Compound, Case, Functional, Remark, Result
"(Zn, Si)-codoped w-AlN with Zn on 16.7% and Si on 16.7% of cation sites", "film orientation (0001), biaxial strain +2%, one Al₃₂Zn₈Si₈N₄₈ SQS, switching path: uniform, via layered hexagonal", r2SCAN+rVV10, not checked against measurements, "polarization reversal barrier 381.9 meV per formula unit; reaction energy of polarization switching, E_final − E_initial, without dopant rearrangement -0.1 meV per formula unit; Psp (half the switching charge along c) 129.5 μC/cm2"
"(Ca, Zr)-codoped w-AlN with Ca on 16.7% and Zr on 16.7% of cation sites", "(0001) film, -3% biaxial strain, one Al₃₂Ca₈Zr₈N₄₈ SQS, lowest-barrier unconstrained switching path found, 48 f.u.", r2SCAN+rVV10, not checked against measurements, polarization reversal barrier 37.1 meV per formula unit
wurtzite ZnO with Li on 25% of the cation sites and Al on 25% of the cation sites, "stress-free, one quasi-random Zn24Li12Al12O48 cell, uniform polarization reversal through the layered hexagonal structure", DFT-LDA, not checked against measurements, "polarization reversal barrier 51.4 meV per formula unit; reaction energy of polarization switching, E_final − E_initial, without dopant rearrangement 3.5 meV per formula unit; Psp (half the switching charge along c) 88.3 μC/cm2"
polar orthorhombic (Pca21) ZrO2 with Y on 6.25% of the cation sites and H on 3.12% of the anion sites, "stress-free, one quasi-random Zr30Y2O62H2 cell, uniform polarization reversal with oxygen crossing the cation planes, through Pbcm", DFT (PBEsol), not checked against measurements, "polarization reversal barrier 130.5 meV per formula unit; reaction energy of polarization switching, E_final − E_initial, without dopant rearrangement 0.0 meV per formula unit; Psp (half the switching charge along c) 65.5 μC/cm2"
polar orthorhombic (Pca21) HfO₂ with Y on 12.5% of the cation sites and compensating vacancies on 3.12% of the O sites, "(111) film with εxx = εyy = 0% in the film plane, one Hf₂₈Y₄O₆₂ SQS supercell, homogeneous reversal, former spacer layers carrying the polarization afterwards and former polar layers acting as spacers", r2SCAN meta-GGA, not checked against measurements, "polarization reversal barrier 49.1 meV per formula unit; reaction energy of polarization switching, E_final − E_initial, without dopant rearrangement 40.3 meV per formula unit; Psp (half the switching charge along c) 41.4 μC/cm2"
polar orthorhombic (Pca21) HfO2 with Sr on 3.12% of the cation sites and Nb on 6.25% of the cation sites, "stress-free, one quasi-random Hf29Nb2SrO64 cell, uniform polarization reversal with oxygen crossing the cation planes, through Pbcm", DFT-LDA, not checked against measurements, "polarization reversal barrier 150.5 meV per formula unit; reaction energy of polarization switching, E_final − E_initial, without dopant rearrangement -0.6 meV per formula unit; Psp (half the switching charge along c) 66.8 μC/cm2"
"(Li, Sc)-codoped w-ZnO with Li on 16.7% and Sc on 16.7% of cation sites", "unstressed, one Zn₃₂Li₈Sc₈O₄₈ SQS, uniform polarity inversion across the flat-layer hexagonal state", HSE06 on r2SCAN+rVV10 geometries, not checked against measurements, polarization reversal barrier 33.1 meV per formula unit
"(Na, Y)-codoped w-ZnO with Na on 16.7% and Y on 16.7% of cation sites", "unstressed, one Zn₃₂Na₈Y₈O₄₈ SQS, uniform polarity inversion across the flat-layer hexagonal state", r2SCAN+rVV10, not checked against measurements, "polarization reversal barrier 36.3 meV per formula unit; reaction energy of polarization switching, E_final − E_initial, without dopant rearrangement -7.1 meV per formula unit; Psp (half the switching charge along c) 64.1 μC/cm2"
polar orthorhombic Hf₀.₅Zr₀.₅O₂ (space group 29) with a cation-site Ti fraction of 12.5%, "(001) film with εxx = εyy = -2% in the film plane, one Hf₁₄Zr₁₄Ti₄O₆₄ SQS supercell, homogeneous reversal, former spacer layers carrying the polarization afterwards and former polar layers acting as spacers", r2SCAN meta-GGA, not checked against measurements, "polarization reversal barrier 67.4 meV per formula unit; reaction energy of polarization switching, E_final − E_initial, without dopant rearrangement 0.2 meV per formula unit; Psp (half the switching charge along c) 59.9 μC/cm2"
wurtzite AlN with Ca on 16.7% of the cation sites and Hf on 16.7% of the cation sites, "(0001) film at 0% biaxial strain, one quasi-random Al32Ca8Hf8N48 cell, uniform polarization reversal through the layered hexagonal structure", DFT-LDA, not checked against measurements, "polarization reversal barrier 271.3 meV per formula unit; reaction energy of polarization switching, E_final − E_initial, without dopant rearrangement -16.2 meV per formula unit; Psp (half the switching charge along c) 112.3 μC/cm2"
polar orthorhombic (Pca21) HfO₂ with Eu on 12.5% of the cation sites and compensating vacancies on 3.12% of the O sites, "cell relaxed to zero stress, single Hf₂₈Eu₄O₆₂ SQS, all units switched together through Pbcm, oxygen penetrating the cation planes", DFT (PBEsol), not checked against measurements, "polarization reversal barrier 173.6 meV per formula unit; reaction energy of polarization switching, E_final − E_initial, without dopant rearrangement 25.2 meV per formula unit; Psp (half the switching charge along c) 69.2 μC/cm2"
wurtzite GaN with Li on 4.17% of the cation sites and P on 4.17% of the cation sites, "stress-free, one quasi-random Ga44Li2P2N48 cell, uniform polarization reversal through the layered hexagonal structure", DFT (PBEsol), not checked against measurements, "polarization reversal barrier 434.6 meV per formula unit; reaction energy of polarization switching, E_final − E_initial, without dopant rearrangement 2.3 meV per formula unit; Psp (half the switching charge along c) 135.1 μC/cm2"
polar orthorhombic (Pca21) ZrO₂ with Lu on 6.25% of the cation sites and compensating vacancies on 1.56% of the O sites, "(111) film, -2% biaxial strain, one Zr₃₀Lu₂O₆₃ SQS, lowest-barrier unconstrained switching path found, 32 f.u.", DFT (PBEsol), not checked against measurements; its saddle is one of uniform reversal, polarization reversal barrier 19.8 meV per formula unit
"polar orthorhombic (Pca21) Hf0.5Zr0.5O2 with La on 3.12% of the cation sites, Gd on 3.12% of the cation sites and compensating vacancies on 1.56% of the O sites", "stress-free, one quasi-random Hf15Zr15LaGdO63 cell, uniform polarization reversal through the tetragonal structure", r2SCAN+rVV10, not checked against measurements, "polarization reversal barrier 56.1 meV per formula unit; reaction energy of polarization switching, E_final − E_initial, without dopant rearrangement 31.6 meV per formula unit; Psp (half the switching charge along c) 48.0 μC/cm2"
Pca21 ZrO₂ with N replacing 3.12% of the anions and F replacing 3.12% of the anions, "lowest unconstrained ferroelectric switching pathway identified for 32 f.u., Zr₃₂O₆₀N₂F₂ supercell, zero external stress", DFT-LDA, not checked against measurements; its saddle is one of uniform reversal, polarization reversal barrier 36.6 meV per formula unit
"(Na, Al)-codoped w-ZnO with Na on 4.17% and Al on 4.17% of cation sites", "unstressed, one Zn₄₄Na₂Al₂O₄₈ SQS, uniform polarity inversion across the flat-layer hexagonal state", DFT-LDA, not checked against measurements, "polarization reversal barrier 107.4 meV per formula unit; reaction energy of polarization switching, E_final − E_initial, without dopant rearrangement 1.5 meV per formula unit; Psp (half the switching charge along c) 87.8 μC/cm2"
polar orthorhombic (Pca21) ZrO2 with Ge on 3.12% of the cation sites and Ti on 3.12% of the cation sites, "stress-free, one quasi-random Zr30GeTiO64 cell, uniform polarization reversal with oxygen crossing the cation planes, through Pbcm", DFT (PBEsol), not checked against measurements, "polarization reversal barrier 131.7 meV per formula unit; reaction energy of polarization switching, E_final − E_initial, without dopant rearrangement -0.3 meV per formula unit; Psp (half the switching charge along c) 71.8 μC/cm2"
"(Na, Ga)-codoped w-ZnO with Na on 16.7% and Ga on 16.7% of cation sites", "unstressed, one Zn₃₂Na₈Ga₈O₄₈ SQS, uniform polarity inversion across the flat-layer hexagonal state", DFT-LDA, not checked against measurements, "polarization reversal barrier 68.0 meV per formula unit; reaction energy of polarization switching, E_final − E_initial, without dopant rearrangement -4.2 meV per formula unit; Psp (half the switching charge along c) 84.7 μC/cm2"
"(Ca, Nb)-codoped w-GaN with Ca on 33.3% and Nb on 16.7% of cation sites", "unstressed, one Ga₂₄Ca₁₆Nb₈N₄₈ SQS, uniform polarity inversion across the flat-layer hexagonal state", r2SCAN meta-GGA, not checked against measurements, "polarization reversal barrier 128.2 meV per formula unit; reaction energy of polarization switching, E_final − E_initial, without dopant rearrangement -12.2 meV per formula unit; Psp (half the switching charge along c) 107.8 μC/cm2"
polar orthorhombic (Pca21) ZrO2 with Sc on 6.25% of the cation sites and V on 6.25% of the cation sites, "stress-free, one quasi-random Zr28Sc2V2O64 cell, uniform polarization reversal through the tetragonal structure", r2SCAN+rVV10, not checked against measurements; the path passes a structure below both polar states, polarization reversal barrier 11.4 meV per formula unit
Ce-doped wurtzite Zn₀.₆₇Mg₀.₃₃O with Ce on 4.17% of cation sites and charge-compensating vacancies on 4.17% of cation sites, "unstressed, one Zn₂₈Mg₁₆Ce₂O₄₈ SQS, uniform polarity inversion across the flat-layer hexagonal state", DFT-LDA, not checked against measurements, "polarization reversal barrier 37.2 meV per formula unit; reaction energy of polarization switching, E_final − E_initial, without dopant rearrangement -7.9 meV per formula unit; Psp (half the switching charge along c) 72.3 μC/cm2"
polar orthorhombic (Pca21) HfO₂ with Y on 6.25% of the cation sites and compensating vacancies on 1.56% of the O sites, "(001) film, -1% biaxial strain, one Hf₃₀Y₂O₆₃ SQS, lowest-barrier unconstrained switching path found, 32 f.u.", HSE06 on r2SCAN+rVV10 geometries, not checked against measurements; the path passes a structure below both polar states, polarization reversal barrier 33.7 meV per formula unit
polar orthorhombic (Pca21) Hf0.5Zr0.5O2 with Y on 12.5% of the cation sites and compensating vacancies on 3.12% of the O sites, "(111) film at 0% biaxial strain, one quasi-random Hf14Zr14Y4O62 cell, uniform polarization reversal with oxygen crossing the cation planes, through Pbcm", DFT (PBEsol), not checked against measurements, "polarization reversal barrier 167.5 meV per formula unit; reaction energy of polarization switching, E_final − E_initial, without dopant rearrangement 19.9 meV per formula unit; Psp (half the switching charge along c) 70.6 μC/cm2"
polar orthorhombic (Pca21) HfO2 with La on 12.5% of the cation sites and compensating vacancies on 3.12% of the O sites, "(001) film at +2% biaxial strain, one quasi-random Hf28La4O62 cell, lowest unconstrained path found for polarization reversal in 32 formula units", DFT-LDA, not checked against measurements; the polar phase is strongly distorted, polarization reversal barrier 91.5 meV per formula unit
noncentrosymmetric orthorhombic Pca2₁ polymorph of Hf₀.₅Zr₀.₅O₂, "(011) film with εxx = εyy = -2% in the film plane, one Hf₁₆Zr₁₆O₆₄ SQS supercell, homogeneous reversal, former spacer layers carrying the polarization afterwards and former polar layers acting as spacers", HSE06 on r2SCAN+rVV10 geometries, not checked against measurements, polarization reversal barrier 47.9 meV per formula unit
wurtzite GaN doped with 8.33% In on the cation sites, "(0001) film, +3% biaxial strain, one Ga₄₄In₄N₄₈ SQS, lowest-barrier unconstrained switching path found, 48 f.u.", DFT (PBEsol), not checked against measurements, polarization reversal barrier 96.3 meV per formula unit
noncentrosymmetric orthorhombic Pca2₁ polymorph of ZrO₂, "(011)-oriented film at -1% biaxial strain, lowest unconstrained polarization-switching path found for 32 formula units", r2SCAN+rVV10, not checked against measurements, polarization reversal barrier 31.8 meV per formula unit
polar orthorhombic (Pca21) ZrO₂ with La on 6.25% of the cation sites and compensating vacancies on 1.56% of the O sites, "Zr₃₀La₂O₆₃ SQS (one configuration), (111) film strained biaxially by 0%, collective polarization reversal, o-t-o path", r2SCAN meta-GGA, not checked against measurements, "polarization reversal barrier 50.2 meV per formula unit; reaction energy of polarization switching, E_final − E_initial, without dopant rearrangement 39.1 meV per formula unit; Psp (half the switching charge along c) 44.0 μC/cm2"
"(Mg, Ti)-codoped w-AlN with Mg on 16.7% and Ti on 16.7% of cation sites", "(0001) film, 0% biaxial strain, one Al₃₂Mg₈Ti₈N₄₈ SQS, lowest-barrier unconstrained switching path found, 48 f.u.", HSE06 on r2SCAN+rVV10 geometries, not checked against measurements, polarization reversal barrier 65.9 meV per formula unit
"(Ca, Zr)-codoped w-AlN with Ca on 8.33% and Zr on 8.33% of cation sites", "(0001) film, 0% biaxial strain, one Al₄₀Ca₄Zr₄N₄₈ SQS, lowest-barrier unconstrained switching path found, 48 f.u.", r2SCAN meta-GGA, not checked against measurements, polarization reversal barrier 74.0 meV per formula unit
polar orthorhombic (Pca21) ZrO₂ with Mg on 6.25% of the cation sites and compensating vacancies on 3.12% of the O sites, "Zr₃₀Mg₂O₆₂ SQS (one configuration), (001) film strained biaxially by 0%, collective polarization reversal, o-t-o path", r2SCAN meta-GGA, not checked against measurements; the polar phase is strongly distorted; probably an upper bound, polarization reversal barrier 19.6 meV per formula unit
polar Pca2₁ HfO₂ with cation-site fractions of 6.25% La and 6.25% Ta, "(001) film, +2% biaxial strain, one Hf₂₈La₂Ta₂O₆₄ SQS, lowest-barrier unconstrained switching path found, 32 f.u.", r2SCAN+rVV10, not checked against measurements; the path passes a structure below both polar states, polarization reversal barrier 9.5 meV per formula unit